First-principles data

HSEsol gives the MgO2Zn(11-20) surface [R3m] (8.2 Å slab) an E_vac − E_CBM of 3.3 eV.
HSE06 gives a freestanding sheet of GeSe6Sn2 [R-3] (3-layer stack) an E_vac − E_CBM of 5.3 eV.
HSE06@PBE gives the rhombohedral germanium telluride(11-20) surface (4.2 Å slab) an E_vac − E_CBM of 3.7 eV. When GeTe (R3m) is measured, the electron affinity is 4.2 eV (2e+20 carriers per cm³, from Al-Al2O3-GeTe junction, tunnelling).
PBE predicts that the GeO4Si(001) surface [P21/c] (9.4 Å slab) has an E_vac − E_CBM of 4.5 eV.